DFT results

| compound | symmetry | system | theory | longest distance from Al to its first shell of neighbours [Å] | strain normal to the (001) plane [%] |
|---|---|---|---|---|---|
| monoclinic Ti3Ni3Al2 | Pm | -1% biaxial strain parallel to (001) | GGA-PBEsol | 3.113 | 1.238 |